Calculated properties

Task: estimate the ωB97M-V/C-PCM//B3LYP-D4 result for the scission of the Si-N bond of Si(NH2)3-NH2 (a Si3N4 model cluster) by OH⁻ in aqueous solution (etchant 1 mol dm⁻³, 1 additional explicit solvent water, associative mechanism) (remark: this method missed its lab check; the change with temperature is unreliable; with so few waters the barrier may be far off; ωB97M-V's Si-N barriers are far below those from measured etch rates).
Answer: log10 of the Eyring rate per bond in s⁻¹ (80 °C, 1 mol/L of etchant) 4.3

Q: What does ωB97M-V/C-PCM//B3LYP-D4 give for the aqueous-phase reaction in which H2SO5 oxidizes the Si-H bond of a Si(GeH3)3-H cluster used to model SiGe (one-step oxidation mechanism, with 3 additional explicit waters, etchant as a preformed complex at 1 M) (remark: this method missed its lab check; the change with temperature is unreliable; B3LYP-D4 and ωB97M-V disagree, so the saddle may be misplaced; probably too high, as this functional overestimates saddles with a long O-O bond)?
A: The log10 of the Eyring rate per bond in s⁻¹ (80 °C, 1 mol/L of preassociated etchant) is -11.6 and the log10 of the Eyring rate per bond in s⁻¹ (130 °C, 1 mol/L of preassociated etchant) is -9.8.

Task: estimate the r²SCAN-D4/SMD//B3LYP-D4 result for wet-etch cleavage of the Si-O bond of Si(CH2CH2CF3)(OH)2-OSiH3 by OH⁻ in water (cluster stand-in for a low-k film or silane monolayer) (3 added explicit waters, c(etchant) = 1 mol/L, along the associative path) (remark: this method missed its lab check; the change with temperature is unreliable).
Answer: log10 of the Eyring rate per bond in s⁻¹ (80 °C, 1 mol/L of etchant) 4.8

Task: estimate the r²SCAN-D4/SMD//B3LYP-D4 result for the Si(OH)3-Si(SiH3)(GeH3)2/F⁻ etch reaction (SiGe cluster model, Si-Si bond breaking, aqueous) (3 added explicit waters, c(etchant) = 1 mol/L, along the associative path) (remark: this method missed its lab check; the change with temperature is unreliable).
Answer: log10 of the Eyring rate per bond in s⁻¹ (80 °C, 1 mol/L of etchant) 5.6

Task: estimate the PBE0-D3(BJ)/SMD//B3LYP-D4 result for Ge–Ge bond rupture on HF2⁻ attack in aqueous medium (germanium represented by the cluster Ge(GeH3)(OH)2–GeH3) (6 added explicit waters, c(etchant) = 1 mol/L, along the associative path) (remark: this method missed its lab check; the change with temperature is unreliable; ωB97M-V's barriers for Ge and SiGe are far above those from measured etch rates).
Answer: log10 of the Eyring rate per bond in s⁻¹ (80 °C, 1 mol/L of etchant) -6.2

Q: What does PBE0-D3(BJ)/SMD//B3LYP-D4 give for Si–N bond scission by aqueous HF/H3PO4 in the SiN_x model cluster Si(NH2)2(OH)-N(SiH3)2 (1 M pre-complexed etchant, +3 explicit H2O, associative route) (remark: this method missed its lab check; the change with temperature is unreliable; probably overstates the barrier, as another protonated group would leave first; ωB97M-V's Si-N barriers are far below those from measured etch rates)?
A: The log10 of the Eyring rate per bond in s⁻¹ (80 °C, 1 mol/L of preassociated etchant) is 5.8 and the log10 of the Eyring rate per bond in s⁻¹ (160 °C, 1 mol/L of preassociated etchant) is 6.9.

Task: estimate the ωB97M-V/C-PCM//B3LYP-D4 result for Ge-Ge oxidation in Ge(GeH3)(SiH3)(OH)-GeH3 (SiGe model cluster) by H2O2(aq) (concerted oxidation with 3 additional explicit waters, etchant concentration 1 mol L⁻¹) (remark: this method missed its lab check; the change with temperature is unreliable; a lower path may exist; ωB97M-V's barriers for Ge and SiGe are far above those from measured etch rates).
Answer: log10 of the Eyring rate per bond in s⁻¹ (80 °C, 1 mol/L of etchant) -11.3

Q: What does ωB97M-V/C-PCM//B3LYP-D4 give for the aqueous cleavage of the Si-P bond of SiH2(OH)-PH2 (a cluster model of phosphorus-doped silicon) by water (helped by H3PO4) (3 added explicit waters, c(etchant) = 1 mol/L, along the associative path) (remark: this method missed its lab check; the change with temperature is unreliable)?
A: The log10 of the Eyring rate per bond in s⁻¹ (80 °C, 1 mol/L of etchant) is -1.0 and the log10 of the Eyring rate per bond in s⁻¹ (160 °C, 1 mol/L of etchant) is -0.2.

Q: What does LC-ωPBE-D3(BJ)/SMD//B3LYP-D4 give for the aqueous cleavage of the Si-Si bond of SiH-Si at a corner of a ten-atom cage cut from silicon and capped with H, as on a (111) face (a cluster model of silicon) by F⁻ with NH4⁺ (explicit solvation by 3 extra waters, 1 molar etchant in preassociated form, direct channel, not via an adduct) (remark: this method missed its lab check; the change with temperature is unreliable; rough, as its top isn't a saddle; B3LYP-D4 and ωB97M-V disagree, so the saddle may be misplaced)?
A: The log10 of the Eyring rate per bond in s⁻¹ (80 °C, 1 mol/L of preassociated etchant) is -9.0.

Task: estimate the LC-ωPBE-D3(BJ)/SMD//B3LYP-D4 result for F⁻-induced Si–N bond scission in Si(NH2)2(OH)-NHSiH3 (a cluster representing silicon nitride) in water (6 added explicit waters, c(etchant) = 1 mol/L, along the associative path) (remark: this method missed its lab check; the change with temperature is unreliable; ωB97M-V's Si-N barriers are far below those from measured etch rates).
Answer: log10 of the Eyring rate per bond in s⁻¹ (80 °C, 1 mol/L of etchant) 4.0

Task: estimate the r²SCAN-D4/SMD//B3LYP-D4 result for cleavage by H3PO4 in water of the Si-O bond of the Si(OH)-O corner of a Si4O6 cage, the remaining corners bearing H (cluster model for SiO2) (3 added explicit waters, c(etchant) = 1 mol/L, along the associative path) (remark: this method missed its lab check; the change with temperature is unreliable).
Answer: log10 of the Eyring rate per bond in s⁻¹ (80 °C, 1 mol/L of etchant) 4.7 and log10 of the Eyring rate per bond in s⁻¹ (160 °C, 1 mol/L of etchant) 4.1

Task: estimate the ωB97M-V/C-PCM//B3LYP-D4 result for the cleavage of the Sn–O bond by HCl in water for the Sn(OH)2F-OSn(OH)3 cluster model of SnO2 (3 additional explicit water molecules, 1 M preassociated etchant, incoming ligand binds to the metal first) (remark: this method missed its lab check; the change with temperature is unreliable; the metal has fewer neighbors than in many solids, so may react far more easily than its film; the metal may hold too few waters; ωB97M-V's barriers on metals are below measured ones; forms with a further bridge, which can be much lower, were left out).
Answer: log10 of the Eyring rate per bond in s⁻¹ (80 °C, 1 mol/L of preassociated etchant) 5.2

Q: What does r²SCAN-D4/SMD//B3LYP-D4 give for Si–O bond scission in Si(OSiH3)F2-OSiH3, a molecular model of SiO2, via acidic hydrolysis with H3O⁺ in water (2 added explicit waters, c(etchant) = 1 mol/L, along the associative path) (remark: this method missed its lab check; the change with temperature is unreliable; a lower path may exist; probably too high, as the hydronium must stay beside the bond)?
A: The log10 of the Eyring rate per bond in s⁻¹ (80 °C, 1 mol/L of etchant) is -0.9 and the log10 of the Eyring rate per bond in s⁻¹ (160 °C, 1 mol/L of etchant) is 0.0.

Q: What does ωB97M-V/C-PCM//B3LYP-D4 give for OH⁻-mediated Si–N bond scission in the SiBN model cluster SiF3-NHBH2 in water (3 added explicit waters, c(etchant) = 1 mol/L, along the associative path) (remark: this method missed its lab check; the change with temperature is unreliable; ωB97M-V's Si-N barriers are far below those from measured etch rates)?
A: The log10 of the Eyring rate per bond in s⁻¹ (80 °C, 1 mol/L of etchant) is -1.9.

Q: What does PBE0-D3(BJ)/SMD//B3LYP-D4 give for cleavage of the Si-O bond of Si(OH)2-O by H3PO4 with H3O⁺ in aqueous solution, ring Si(OH)2O(SiH2O) (cluster model of strained SiO2) (1 M pre-complexed etchant, +3 explicit H2O, associative route) (remark: this method missed its lab check; the change with temperature is unreliable)?
A: The log10 of the Eyring rate per bond in s⁻¹ (80 °C, 1 mol/L of preassociated etchant) is 6.6 and the log10 of the Eyring rate per bond in s⁻¹ (160 °C, 1 mol/L of preassociated etchant) is 5.8.

Task: estimate the PBE0-D3(BJ)/SMD//B3LYP-D4 result for OH⁻-mediated Ga–As bond scission in the GaAs model cluster Ga(OH)2(H2O)-AsH2 in water (no further explicit waters, etchant at 1 mol/L, hydrolysis) (remark: this method missed its lab check; the change with temperature is unreliable; the metal has fewer neighbors than in many solids, so may react far more easily than its film; the metal may hold too few waters; with so few waters the barrier may be far off; ωB97M-V's barriers on metals are below measured ones).
Answer: log10 of the Eyring rate per bond in s⁻¹ (80 °C, 1 mol/L of etchant) -1.9

Q: What does LC-ωPBE-D3(BJ)/SMD//B3LYP-D4 give for HF2⁻-mediated Si–O bond scission in the SiO2 model cluster SiF3-OSi(OH)3 in water (etchant 1 mol dm⁻³, 1 additional explicit solvent water, associative mechanism) (remark: this method missed its lab check; the change with temperature is unreliable; with so few waters the barrier may be far off)?
A: The log10 of the Eyring rate per bond in s⁻¹ (80 °C, 1 mol/L of etchant) is 7.3.

Q: What does PBE0-D3(BJ)/SMD//B3LYP-D4 give for the aqueous cleavage of the In-O bond of In(OH)2(H2O)-OZn(OH)(H2O)2 (a cluster model of an oxide of In, Ga, Zn or Sn, such as IGZO or ITO) by oxalic acid (3 extra explicit H2O, [etchant] = 1 M, incoming ligand coordinates to the metal first) (remark: this method missed its lab check; the change with temperature is unreliable; the metal has fewer neighbors than in many solids, so may react far more easily than its film; the metal may hold too few waters; ωB97M-V's barriers on metals are below measured ones; forms with a further bridge, which can be much lower, were left out)?
A: The log10 of the Eyring rate per bond in s⁻¹ (80 °C, 1 mol/L of etchant) is 6.4.

Task: estimate the r²SCAN-D4/SMD//B3LYP-D4 result for the aqueous oxidation of the Si-Si bond of SiH2-SiH2 in the ring SiH2(SiH2)5 (a cluster model of amorphous silicon) by peracetic acid (3 further explicit waters, etchant at 1 mol/L, one-step oxidation) (remark: this method missed its lab check; the change with temperature is unreliable).
Answer: log10 of the Eyring rate per bond in s⁻¹ (80 °C, 1 mol/L of etchant) 0.2

Task: estimate the LC-ωPBE-D3(BJ)/SMD//B3LYP-D4 result for the aqueous cleavage of the Zn-O bond of Zn(OH)(H2O)2-OIn(OH)2(H2O) (a cluster model of an oxide of In, Ga, Zn or Sn, such as IGZO or ITO) by water (hydrolysis in pure water, 3 additional explicit water molecules) (remark: this method missed its lab check; the change with temperature is unreliable; the metal has fewer neighbors than in many solids, so may react far more easily than its film; the metal may hold too few waters; ωB97M-V's barriers on metals are below measured ones; forms with a further bridge, which can be much lower, were left out).
Answer: log10 of the Eyring rate per bond in s⁻¹ (80 °C, in pure water) 6.3 and log10 of the Eyring rate per bond in s⁻¹ (160 °C, in pure water) 6.5

Task: estimate the DLPNO-CCSD(T)/CBS//B3LYP-D4 plus ωB97M-V/SMD solvation result for the aqueous cleavage of the Si-Si bond of SiF3-SiH2CH3 (a cluster model of carbon-doped silicon) by water (associative pathway in pure water, 3 extra explicit H2O) (remark: this method missed its lab check; the change with temperature is unreliable; a lower path may exist).
Answer: log10 of the Eyring rate per bond in s⁻¹ (80 °C, in pure water) -10.1 and log10 of the Eyring rate per bond in s⁻¹ (160 °C, in pure water) -7.5

Task: estimate the r²SCAN-D4/SMD//B3LYP-D4 result for the reaction of H2O2 with Hf(OH)2F–OHf(OH)3 (model compound for HfO2) in water that cleaves the Hf–O linkage but not the reagent's O–O bond (3 extra explicit H2O, [etchant] = 1 M, incoming ligand coordinates to the metal first) (remark: this method missed its lab check; the change with temperature is unreliable; the metal has fewer neighbors than in many solids, so may react far more easily than its film; the metal may hold too few waters; ωB97M-V's barriers on metals are below measured ones; forms with a further bridge, which can be much lower, were left out).
Answer: log10 of the Eyring rate per bond in s⁻¹ (80 °C, 1 mol/L of etchant) 4.3

Q: What does ωB97M-V/C-PCM//B3LYP-D4 give for the aqueous oxidation of the Ge-Si bond of Ge(OH)3-SiH3 (a cluster model of SiGe) by H2O2 with NH3 (3 further explicit waters, etchant at 1 mol/L, its parts already together, multistep oxidation) (remark: this method missed its lab check; the change with temperature is unreliable; ωB97M-V's barriers for Ge and SiGe are far above those from measured etch rates)?
A: The log10 of the Eyring rate per bond in s⁻¹ (80 °C, 1 mol/L of preassociated etchant) is 3.1.

Task: estimate the ωB97M-V/C-PCM//B3LYP-D4 result for the aqueous oxidation of the Ge-Ge bond of GeH2(GeH3)-GeH3 (a cluster model of germanium) by H2O2 (2 further explicit waters, etchant at 1 mol/L, one-step oxidation) (remark: this method missed its lab check; the change with temperature is unreliable; ωB97M-V's barriers for Ge and SiGe are far above those from measured etch rates).
Answer: log10 of the Eyring rate per bond in s⁻¹ (80 °C, 1 mol/L of etchant) -13.9